DFT results

Task: estimate the DFT (r2SCAN) result for H interstitial in amorphous In-Sn-Zn-O (In:Sn:Zn = 1:1:1) (H attached to Sn at a distance of 1.70 Å, q = -1, no O closer to H than the one at 2.37 Å) (remark: a learned potential made the glass; this method's wavenumbers just missed their lab check).
Answer: highest-frequency H vibrational mode (harmonic) 1928 cm-1 and Bader charge of H -0.34 e

Task: estimate the r2SCAN-D4//ωB97X-D3(BJ) result for the gas-phase dissociative electron attachment e⁻ + Hf(NMe2)3(OSiH3) → Hf(NMe2)3⁻ + SiH3O (remark: not checked against measurements).
Answer: 0 K thermochemical threshold energy 5.88 eV

Q: What does B3LYP-D4/C-PCM give for the second transition state in the aqueous cleavage of the Si-N bond of SiF2-NH in the ring SiF2NH(SiH2NH)3 (a cluster model of silicon nitride) by acid hydrolysis with H3O⁺ (3 further explicit waters, etchant at 1 mol/L, associative path; at this point: H transfer)?
A: The r(Si–N_leaving) is 1.867 Å and the absolute value of the imaginary frequency is 476 cm-1.

Task: estimate the HSE06+D3(BJ) result for a Se vacancy near the interface of a-Al2O3 on single-layer WSe2 (1.6 Å into monolayer WSe2 from interface 1, site bonded to 3 W) (remark: one site in one model; shallow levels aren't counted; includes a wider rearrangement of the stack).
Answer: ground-state charge for an electron chemical potential at the VBM of monolayer WSe2 0.00 e and stable charge state with the Fermi level at the conduction band minimum of monolayer WSe2 -1 e

Q: What does r2SCAN+rVV10 with HSE06 band edges give for Er_Ga in tetragonal GaAlSb2 (P-4m2) (ordered alloy, at the chemical-potential limit that minimizes the defect formation energy, μ_Er = -2.23 eV and μ_Ga = 0 eV referenced to the elements) (remark: the defect may not keep this charge in a larger cell; the guest's 4f shell is frozen; not checked against measurements)?
A: The charge-state -1 formation energy (EF at the VB maximum) is 3.77 eV.

Task: estimate the DFT (r2SCAN) result for (111) cleavage through a layer of substitutional O on Si sites in cubic cobalt disilicide (Fm-3m) (fluorite lattice, O sheet at 2.05 per nm² = 1 per 4 2D primitive cells, neutral cell, interplanar spacing at the cut 1.53 Å, Si termination on both cleaved faces, with O sitting on the surface after cleaving and relaxation) (remark: r2SCAN probably overstates the clean faces' magnetism).
Answer: Bader charge on O -1.34 e, minimum O-Si distance 1.716 Å and vertical position of O with respect to the outermost host atom (positive outward) -0.28 Å

Q: What does DFT (r2SCAN) give for Al diffusion along the Σ13 (431)[-111] symmetric tilt grain boundary in fcc Cu (remark: this method missed its lab check; may depend on the cell's width)?
A: The activation energy for migration of the Al interstitial or interstitialcy along [-111] is 1.51 eV and the activation energy for migration of the Al interstitial or interstitialcy along [2-57] is 1.51 eV.

Task: estimate the PBEsol on r2SCAN geometries result for Zr_Ta substitutional defect in amorphous TaC (averaged over the different sites) (remark: not checked against measurements; a learned potential made the glass; sites were chosen for an easy hop of the host's atom).
Answer: solute–vacancy binding energy for an adjacent Ta vacancy (positive = attraction) 0.27 eV, energy barrier for hopping into an adjacent Ta vacancy 1.04 eV and excess activation energy of vacancy-mediated hopping over Ta's own (hop barrier difference less vacancy binding) -0.72 eV

Task: estimate the hybrid DFT (HSE06) result for B_S in triclinic Ge4SeS3 (P-1) (atomically ordered alloy, substitution at the 2i Wyckoff site, 3 neighbouring Ge atoms, average site–Ge distance 2.43 Å) (remark: this charge state isn't settled).
Answer: nearest-neighbour B–S distance, charge state +5 1.89 Å, displacement of B from the lattice site in charge state +5 3.29 Å, nearest-neighbour B–S distance, charge state +3 1.79 Å, displacement of B from the lattice site in charge state +3 2.54 Å, nearest-neighbour B–S distance, charge state +1 1.93 Å and displacement of B from the lattice site in charge state +1 1.14 Å

Task: estimate the DFT (PBEsol) result for perovskite BaZrO3 with 1 substitutional Zr_Ba and 1 V_Ba in 8 formula units (lowest-energy configuration found, zero stress, Pmm2, pseudocubic axes a ≤ b ≤ c) (remark: the same calculation in r2SCAN+rVV10 missed its lab check; the cell is polar, so this may be a frozen ferroelectric's response).
Answer: wavenumber of the soft transverse optical phonon polarised along a 227 cm-1, frequency of the b-polarised soft phonon 216 cm-1, soft TO mode frequency for E ∥ c 62 cm-1, soft-mode share of the a-axis lattice permittivity 0.27, b-axis soft-mode contribution normalized to the b-axis ionic dielectric constant 0.26 and soft-mode fraction of the ionic dielectric constant along c 0.20

Task: estimate the rev-vdW-DF2 result for solid Pd(C11H5F6N2)(hfac) (C11H5F6N2 has SMILES FC(F)(F)c1cc(C(F)(F)F)c(-c2ccccn2)[n-]1) (molecular crystal, sp. gr. P-1, Z(primitive) = 8).
Answer: mean r(Pd–O) 2.003 Å, mean r(Pd–N) 2.003 Å, smallest intermolecular F–H separation 2.30 Å, min. intermol. F-F dist. 2.57 Å, smallest intermolecular F–C separation 2.89 Å and min. intermol. Pd-Pd dist. 3.32 Å

Q: What does DFT (r2SCAN) give for the Nb_Mo-O_S complex in 2H-molybdenum(IV) sulfide (2H polytype, lattice fixed to experiment, defect charge -1, point group Cs)?
A: The ⟨d(O–Mo)⟩ over 2 Mo neighbors of the defect O is 2.064 Å and the net integrated spin magnetization is 0 Bohr magnetons.

Task: estimate the r2SCAN+rVV10 result for the etch step (*P)2(*PF)InF → the surface without it + InF(g) (InF leaving; once the site has reacted with 1 F2) on bare InP(110) (1.47 nm² cell).
Answer: ZPE correction to ΔEr to the separated products -0.06 eV

Task: estimate the dielectric-dependent r2SCAN hybrid on r2SCAN geometries result for Si-site Nb at the 30° C-core Shockley partial in cubic silicon carbide (F-43m) (Burgers vector 1/6⟨112⟩, line along ⟨110⟩, glide plane (111), core structure: glide set, with its core atoms paired along the line, one defect per 12.3 Å of line) (remark: the same calculation in r2SCAN missed its lab check in Si).
Answer: binding energy to the dislocation in charge state +1 (positive = attractive) 0.96 eV

Q: What does r2SCAN+rVV10 on rev-vdW-DF2 geometries give for an ordered monolayer of the alcohol C10H5F17O (R-OH → RO* + H*, R = 1H,1H,2H,2H-perfluorodecyl, H* on a surface anion) on bare β-Ga2O3(010) (1.46 molecules per nm², 1 per cell) (remark: not checked against measurements; the uncoated surface has a lower, rebuilt form; includes a rearrangement of the surface)?
A: The monolayer formation energy per molecule from the uncoated substrate and the vapor (negative values favorable) is -3.49 eV.

Q: What does DFT (r2SCAN) give for an In atom (bonded to 4 O and 1 H; to 5 O without the defect; 2.13 Å from the defect) at two interstitial H from a split H2 (charge 0; as one H on metal and a hydroxyl; the metals nearest to either H are In at 1.9 Å, In at 2.1 Å, In at 2.6 Å, In at 2.6 Å and In at 3.1 Å) in amorphous In2O3 (remark: such values missed their lab check, which had only other elements; a learned potential made the glass; includes a lasting rearrangement of the glass; the sign means little, as η is near 1)?
A: The ¹¹⁵In C_Q is 267 MHz and the asymmetry parameter η of the electric field gradient tensor is 0.99.